DFT results

the reaction MoOCl3* → MoOCl2* + Cl* on Mo(110) precovered with 3.6 C2H5 per nm², 1.12 nm² cell / harmonic transition-state theory on optB88-vdW//rev-vdW-DF2 (remark: the same calculation in rev-vdW-DF2 missed its lab check on clean surfaces' barriers; it may split as it lands; the layer rearranges into a higher form than its reference, and a lower one may exist; may be too fast, as any rise to the separated fragments isn't counted; further bonds break past the saddle) / 200 °C forward rate constant, log10(k/s⁻¹): 10.8 / 300 °C forward rate constant, log10(k/s⁻¹): 11.1 / 400 °C forward rate constant, log10(k/s⁻¹): 11.3
surface reaction Al(CH3)2Cl* + ZrCl4* → Al(CH3)2Cl2* + ZrCl3* on Al-terminated D0_23-ZrAl3(110) / harmonic transition-state theory on r²SCAN+rVV10//rev-vdW-DF2 (remark: the same calculation in rev-vdW-DF2 missed its lab check on barriers; the saddle is only one stage's, and another may be higher; DFT didn't follow the whole path) / log10 k_fwd (s⁻¹ per site, unit coverages) at 200 °C: -1.6 / log10 k_fwd (s⁻¹ per site, unit coverages) at 300 °C: 1.1 / log10 k_fwd (s⁻¹ per site, unit coverages) at 400 °C: 3.0 / log10 of the backward rate constant in site⁻¹ s⁻¹ at 300 °C and unit coverages: 8.8
H transfer from adsorbed CH2CCH2 to the Mo/Si-terminated tetragonal MoSi2(110) surface to give CH2CCH* and H* / harmonic transition-state theory on RPBE//rev-vdW-DF2 / 200 °C forward rate constant, log10(k/s⁻¹): 7.7 / 300 °C forward rate constant, log10(k/s⁻¹): 8.7 / 400 °C forward rate constant, log10(k/s⁻¹): 9.4 / log10 of the backward rate constant in site⁻¹ s⁻¹ at 300 °C and unit coverages: 9.2 / log₁₀ of the surface reaction probability per collision from the gas phase at 300 °C: 0.0
CH3CCH(ads) → CH3CC(ads) + H(ads) on HfN(100) with mixed Hf/N termination / harmonic transition-state theory on RPBE//rev-vdW-DF2 / 200 °C forward rate constant, log10(k/s⁻¹): 3.4 / 300 °C forward rate constant, log10(k/s⁻¹): 5.2 / 400 °C forward rate constant, log10(k/s⁻¹): 6.5 / log10 of the backward rate constant in site⁻¹ s⁻¹ at 300 °C and unit coverages: 4.4 / log₁₀ of the surface reaction probability per collision from the gas phase at 300 °C: -1.3
reaction Cu(iPr-amd)* → Cu* + iPr-amd* on Al-terminated θ-CuAl2(001) precovered with 1.1 iPr-amd per nm², 1.83 nm² cell, iPr-amd: N,N'-diisopropylacetamidinate / harmonic transition-state theory on optB88-vdW//rev-vdW-DF2 (remark: the same calculation in rev-vdW-DF2 missed its lab check on clean surfaces' barriers; the barrier may be too high, as the path starts above the reactants' lowest state; the saddle has no imaginary mode on a rigid slab; the surface itself rearranges; the layer rearranges into a higher form than its reference, and a lower one may exist; may be too fast, as any rise to the separated fragments isn't counted) / 200 °C forward rate constant, log10(k/s⁻¹): 2.8 / 300 °C forward rate constant, log10(k/s⁻¹): 4.7 / 400 °C forward rate constant, log10(k/s⁻¹): 6.0 / log10 γ (reaction probability per gas-phase collision with the surface, no blocking by the layer, 300 °C): 0.0
reaction AlH(N(CH3)2)* → AlH* + N(CH3)2* on Al/Cu-terminated η2-CuAl(001) (axes b < c < a) / harmonic transition-state theory on rev-vdW-DF2 (remark: this method missed its lab check on barriers) / 200 °C forward rate constant, log10(k/s⁻¹): 2.5 / 300 °C forward rate constant, log10(k/s⁻¹): 4.3 / 400 °C forward rate constant, log10(k/s⁻¹): 5.6 / log10 of the backward rate constant in site⁻¹ s⁻¹ at 300 °C and unit coverages: 6.9
the reaction chd* → cyclo[CH2CHCHCHCHCH]* + H* on Pt(111), chd: 1,3-cyclohexadiene / harmonic transition-state theory on optB88-vdW//rev-vdW-DF2 (remark: the same calculation in rev-vdW-DF2 missed its lab check on barriers) / 200 °C forward rate constant, log10(k/s⁻¹): 6.1 / 300 °C forward rate constant, log10(k/s⁻¹): 7.4 / 400 °C forward rate constant, log10(k/s⁻¹): 8.2 / log10 of the backward rate constant in site⁻¹ s⁻¹ at 300 °C and unit coverages: 4.3 / log₁₀ of the surface reaction probability per collision from the gas phase at 300 °C: 0.0
the reaction Al(CH3CH(CH2)CH3)Cl2* → AlCl2* + CH3CH(CH2)CH3* on Al/Ru-terminated RuAl(110) / harmonic transition-state theory on rev-vdW-DF2 (remark: this method missed its lab check on barriers) / 200 °C forward rate constant, log10(k/s⁻¹): 7.3 / 300 °C forward rate constant, log10(k/s⁻¹): 8.3 / 400 °C forward rate constant, log10(k/s⁻¹): 9.0 / log10 of the backward rate constant in site⁻¹ s⁻¹ at 300 °C and unit coverages: 8.5 / log₁₀ of the surface reaction probability per collision from the gas phase at 300 °C: 0.0
the reaction Co(iPr-dad)2* → Co(CH3CH(CH3)NCHCNCH(CH3)CH3)(iPr-dad)* + H* on Si-terminated CoSi2(111) precovered with 6.1 Co per nm², 1.49 nm² cell, iPr-dad: 1,4-diisopropyl-1,4-diazabutadiene / harmonic transition-state theory on optB88-vdW//rev-vdW-DF2 (remark: the same calculation in rev-vdW-DF2 missed its lab check on clean surfaces' barriers; may be too fast, as any rise to the separated fragments isn't counted) / 200 °C forward rate constant, log10(k/s⁻¹): 12.8 / 300 °C forward rate constant, log10(k/s⁻¹): 12.9 / 400 °C forward rate constant, log10(k/s⁻¹): 12.9 / log₁₀ of the surface reaction probability per collision from the gas phase at 300 °C: 0.0
the reaction Rh(CH2CHCHCH2)(Cp)* → Rh(Cp)* + CH2CHCHCH2* on Rh(211) precovered with 1.7 (Cp) per nm², 1.78 nm² cell / harmonic transition-state theory on optB88-vdW//rev-vdW-DF2 (remark: the same calculation in rev-vdW-DF2 missed its lab check on clean surfaces' barriers; the layer rearranges into a higher form than its reference, and a lower one may exist; the search may have missed a lower arrangement of the layer; may be too fast, as any rise to the separated fragments isn't counted) / 200 °C forward rate constant, log10(k/s⁻¹): 8.9 / 300 °C forward rate constant, log10(k/s⁻¹): 9.6 / 400 °C forward rate constant, log10(k/s⁻¹): 10.1 / log10 γ (reaction probability per gas-phase collision with the surface, no blocking by the layer, 300 °C): 0.0
reaction TaCp(CO)4* → TaCp(CO)3* + CO* on N-terminated ε-TaN(10-11) / harmonic transition-state theory on rev-vdW-DF2 (remark: this method missed its lab check on barriers) / 200 °C forward rate constant, log10(k/s⁻¹): 8.3 / 300 °C forward rate constant, log10(k/s⁻¹): 9.3 / 400 °C forward rate constant, log10(k/s⁻¹): 10.0 / log10 of the backward rate constant in site⁻¹ s⁻¹ at 300 °C and unit coverages: -9.2 / log₁₀ of the surface reaction probability per collision from the gas phase at 300 °C: 0.0
the reaction Al(N(CH3)2)2(dmap)* → Al(N(CH3)2)2* + dmap* on Al-terminated NiAl(100), dmap: 1-dimethylamino-2-propoxide / harmonic transition-state theory on r²SCAN+rVV10//rev-vdW-DF2 (remark: the same calculation in rev-vdW-DF2 missed its lab check on barriers) / 200 °C forward rate constant, log10(k/s⁻¹): 8.0 / 300 °C forward rate constant, log10(k/s⁻¹): 8.9 / 400 °C forward rate constant, log10(k/s⁻¹): 9.6 / log10 of the backward rate constant in site⁻¹ s⁻¹ at 300 °C and unit coverages: 6.0 / log₁₀ of the surface reaction probability per collision from the gas phase at 300 °C: 0.0
reaction Al(EtCp)Cl2* → Al(EtCp)Cl* + Cl* on Al/Co-terminated CoAl(110) / harmonic transition-state theory on RPBE//rev-vdW-DF2 (remark: an adsorbate's ring lies on the surface, and has nearly left its metal) / 200 °C forward rate constant, log10(k/s⁻¹): 11.5 / 300 °C forward rate constant, log10(k/s⁻¹): 11.7 / 400 °C forward rate constant, log10(k/s⁻¹): 11.8 / log10 of the backward rate constant in site⁻¹ s⁻¹ at 300 °C and unit coverages: 9.8
the reaction CH3CHCHC* → CH2CHCHC* + H* on Co(0001) / harmonic transition-state theory on r²SCAN+rVV10//rev-vdW-DF2 (remark: the same calculation in rev-vdW-DF2 missed its lab check on barriers; its magnetic state may differ from rev-vdW-DF2's) / 200 °C forward rate constant, log10(k/s⁻¹): 9.1 / 300 °C forward rate constant, log10(k/s⁻¹): 9.7 / 400 °C forward rate constant, log10(k/s⁻¹): 10.1 / log10 of the backward rate constant in site⁻¹ s⁻¹ at 300 °C and unit coverages: 7.8
reaction SiH2I2* → SiHI2* + H* on Si-terminated NbSi2(10-12) precovered with 7.8 CH3 per nm², surface cell area 1.53 nm² / harmonic transition-state theory on optB88-vdW//rev-vdW-DF2 (remark: the same calculation in rev-vdW-DF2 missed its lab check on clean surfaces' barriers; the surface itself rearranges; an adsorbed state may be short-lived; it may split as it lands; the layer rearranges into a higher form than its reference, and a lower one may exist; may include a further rebuilding of the surface) / 200 °C forward rate constant, log10(k/s⁻¹): -0.8 / 300 °C forward rate constant, log10(k/s⁻¹): 1.5 / 400 °C forward rate constant, log10(k/s⁻¹): 3.1
the reaction Ru(CH3)Cp(CO)2* → Ru(CH3)Cp(CO)* + CO* on Ru(0001) precovered with 10.1 H per nm², 1.59 nm² cell / harmonic transition-state theory on rev-vdW-DF2 (remark: this method missed its lab check on clean surfaces' barriers; the search may have missed a lower arrangement of the layer; may be too fast, as any rise to the separated fragments isn't counted) / 200 °C forward rate constant, log10(k/s⁻¹): 10.4 / 300 °C forward rate constant, log10(k/s⁻¹): 10.9 / 400 °C forward rate constant, log10(k/s⁻¹): 11.3 / log10 γ (reaction probability per gas-phase collision with the surface, no blocking by the layer, 300 °C): 0.0
reaction Si2Cl6* → 2 SiCl3* on Ni/Si-terminated NiSi(111) precovered with 1.9 acac per nm², 1.54 nm² cell, acac: acetylacetonate / harmonic transition-state theory on optB88-vdW//rev-vdW-DF2 (remark: the same calculation in rev-vdW-DF2 missed its lab check on clean surfaces' barriers; DFT didn't follow the whole path; may be too fast, as any rise to the separated fragments isn't counted; further bonds break past the saddle) / 200 °C forward rate constant, log10(k/s⁻¹): 0.4 / 300 °C forward rate constant, log10(k/s⁻¹): 2.4 / 400 °C forward rate constant, log10(k/s⁻¹): 3.9 / log10 γ (reaction probability per gas-phase collision with the surface, no blocking by the layer, 300 °C): -7.4
cyclo[CH(SiI)CHCHCHCH]* -> (C5H5)* + SiI* on Si-terminated ZrSi2(021), cell axes c < a < b / harmonic transition-state theory on optB88-vdW//rev-vdW-DF2 (remark: the same calculation in rev-vdW-DF2 missed its lab check on barriers) / 200 °C forward rate constant, log10(k/s⁻¹): 11.6 / 300 °C forward rate constant, log10(k/s⁻¹): 12.0 / 400 °C forward rate constant, log10(k/s⁻¹): 12.3 / log10 of the backward rate constant in site⁻¹ s⁻¹ at 300 °C and unit coverages: 6.2
reaction Al(C2H5)3Cl* + NiCl* → Al(C2H5)2Cl* + Ni(C2H5)Cl* on the Al-terminated Ni2Al3(10-11) surface / harmonic transition-state theory on rev-vdW-DF2 (remark: this method missed its lab check on barriers) / log10 k_fwd (s⁻¹ per site, unit coverages) at 200 °C: 0.8 / log10 k_fwd (s⁻¹ per site, unit coverages) at 300 °C: 2.8 / log10 k_fwd (s⁻¹ per site, unit coverages) at 400 °C: 4.2 / log10 of the backward rate constant in site⁻¹ s⁻¹ at 300 °C and unit coverages: -1.2
reaction IrO(EtCp)* → IrO* + (EtCp)* on Ir(100) / harmonic transition-state theory on optB88-vdW//rev-vdW-DF2 (remark: the same calculation in rev-vdW-DF2 missed its lab check on barriers; an adsorbate's ring lies on the surface, and has nearly left its metal) / 200 °C forward rate constant, log10(k/s⁻¹): 10.2 / 300 °C forward rate constant, log10(k/s⁻¹): 10.8 / 400 °C forward rate constant, log10(k/s⁻¹): 11.3
the reaction SiCl3N(CH3)2* → SiCl2N(CH3)2* + Cl* on Si-terminated Mo5Si3(110) / harmonic transition-state theory on optB88-vdW//rev-vdW-DF2 (remark: the same calculation in rev-vdW-DF2 missed its lab check on barriers; the saddle is mainly another motion than the bond's breaking) / 200 °C forward rate constant, log10(k/s⁻¹): 6.1 / 300 °C forward rate constant, log10(k/s⁻¹): 7.0 / 400 °C forward rate constant, log10(k/s⁻¹): 7.7 / log10 of the backward rate constant in site⁻¹ s⁻¹ at 300 °C and unit coverages: -4.8 / log₁₀ of the surface reaction probability per collision from the gas phase at 300 °C: -4.5
reaction SiH3CH3* → CH3* + SiH3* on Si-terminated MnP-type RhSi(011) (axes b < a < c) precovered with 8.8 Cl per nm², surface cell area 1.58 nm² / harmonic transition-state theory on r²SCAN+rVV10//rev-vdW-DF2 (remark: the same calculation in rev-vdW-DF2 missed its lab check on clean surfaces' barriers; a pose with a barely broken bond is lower; an adsorbed state may be short-lived; the saddle has no imaginary mode on a rigid slab) / 200 °C forward rate constant, log10(k/s⁻¹): 2.7 / 300 °C forward rate constant, log10(k/s⁻¹): 3.9 / 400 °C forward rate constant, log10(k/s⁻¹): 4.8
reaction Si2H6* → 2 SiH3* on Si-terminated C54-TiSi2(111) precovered with 15.4 F per nm², surface cell area 1.36 nm² / harmonic transition-state theory on rev-vdW-DF2 (remark: this method missed its lab check on clean surfaces' barriers; the surface itself rearranges; the layer rearranges into a lower form than its reference; it may split as it lands; the layer has a lower arrangement that the search missed; counts from the reactant's rearranged layer; the top may be too high, as its layer is in a higher form than the reactant's; may include a further rebuilding of the surface; only an estimate, as no saddle converged) / 200 °C forward rate constant, log10(k/s⁻¹): -19.2 / 300 °C forward rate constant, log10(k/s⁻¹): -13.5 / 400 °C forward rate constant, log10(k/s⁻¹): -9.6
decomposition of surface-bound Pt(CH2CHCH2)2 to surface-bound Pt(CH2CHCH2)(CH2CHCH) and H on Si-terminated PtSi(011) (b < a < c) bearing an I precoverage of 5.7 per nm², surface cell area 1.58 nm² / harmonic transition-state theory on RPBE//rev-vdW-DF2 (remark: the surface itself rearranges; the layer rearranges into a higher form than its reference, and a lower one may exist; an adsorbed state may be short-lived; only an estimate, as no saddle converged; may be too fast, as any rise to the separated fragments isn't counted; the reactant is unbound in this method, so this means little) / 200 °C forward rate constant, log10(k/s⁻¹): 3.3 / 300 °C forward rate constant, log10(k/s⁻¹): 5.1 / 400 °C forward rate constant, log10(k/s⁻¹): 6.3
step TiF* + H* → Ti* + HF* on the Si/Ti-terminated Ti5Si3(0001) surface / harmonic transition-state theory on optB88-vdW//rev-vdW-DF2 (remark: the same calculation in rev-vdW-DF2 missed its lab check on barriers; the program warned about an electronic state) / log10 k_fwd (s⁻¹ per site, unit coverages) at 200 °C: -20.1 / log10 k_fwd (s⁻¹ per site, unit coverages) at 300 °C: -14.0 / log10 k_fwd (s⁻¹ per site, unit coverages) at 400 °C: -9.8 / log10 of the backward rate constant in site⁻¹ s⁻¹ at 300 °C and unit coverages: 13.1
reaction ScCp2Cl* → ScCp2* + Cl* on Al/Sc-terminated Al3Sc(111) precovered with 3.4 CH3CH(CH2)CH3 per nm², surface cell area 2.03 nm² / harmonic transition-state theory on r²SCAN+rVV10//rev-vdW-DF2 (remark: the same calculation in rev-vdW-DF2 missed its lab check on clean surfaces' barriers; the barrier may be too high, as the path starts above the reactants' lowest state; may be too fast, as any rise to the separated fragments isn't counted) / 200 °C forward rate constant, log10(k/s⁻¹): -5.3 / 300 °C forward rate constant, log10(k/s⁻¹): -2.5 / 400 °C forward rate constant, log10(k/s⁻¹): -0.5 / log10 γ (reaction probability per gas-phase collision with the surface, no blocking by the layer, 300 °C): -15.3
reaction Co(acac)3* → Co(CH3C(O)CHC(CH2)O)(acac)2* + H* on Co/Si-terminated CoSi(100) precovered with 1.9 N(CH3)2 per nm², 1.56 nm² cell, acac: acetylacetonate / harmonic transition-state theory on r²SCAN+rVV10//rev-vdW-DF2 (remark: the same calculation in rev-vdW-DF2 missed its lab check on clean surfaces' barriers; the energy of spin polarization is rev-vdW-DF2's; the slab's lower magnetic state isn't used; may be too fast, as any rise to the separated fragments isn't counted) / 200 °C forward rate constant, log10(k/s⁻¹): 6.9 / 300 °C forward rate constant, log10(k/s⁻¹): 8.0 / 400 °C forward rate constant, log10(k/s⁻¹): 8.8
SiI2* → SiI* + I* on Si-terminated TaSi2(10-12) with 15.7 Si/nm² preadsorbed, surface cell area 1.53 nm² / harmonic transition-state theory on optB88-vdW//rev-vdW-DF2 (remark: the same calculation in rev-vdW-DF2 missed its lab check on clean surfaces' barriers; the surface itself rearranges; the layer rearranges into a lower form than its reference; the barrier may be too high, as the path starts above the reactants' lowest state; counts from the reactant's rearranged layer; the top may be too high, as its layer is in a higher form than the reactant's; the layer is metastable) / 200 °C forward rate constant, log10(k/s⁻¹): 7.6 / 300 °C forward rate constant, log10(k/s⁻¹): 8.5 / 400 °C forward rate constant, log10(k/s⁻¹): 9.1 / log10 of the backward rate constant in site⁻¹ s⁻¹ at 300 °C and unit coverages: 6.7